| Compound | Symmetry | Functional | Result |
|---|---|---|---|
| hexagonal NiIr<sub>3</sub> | P-6m2 | r²SCAN | ΔE<sub>f</sub> 0.1 eV atom⁻¹ |
| KEuBeF6 | #11 | r²SCAN | density of states effective mass for electrons 37 m_0; N<sub>c</sub> at 300 K 5.6e+21 cm^-3; energy of the next same-spin conduction band above the lowest conduction band 3.73 eV; energy separation to the next valence band of the same spin 0.01 eV |
| rhombohedral GdCo<sub>12</sub>B<sub>6</sub> | R-3m | r²SCAN | closest Co–B contact distance 2.01 angstrom; closest Gd–B contact distance 3.01 angstrom |
| BaSc2O4 | C2/c | r²SCAN | B/G ratio 1.96; longitudinal sound velocity v<sub>L</sub> 6.63 km/s; transverse speed of sound 3.65 km/s; average elastic wave velocity v<sub>m</sub> 4.07 km/s; Debye temperature θ<sub>D</sub> 503 K; lower limit of lattice thermal conductivity 1.3 W/(m K) |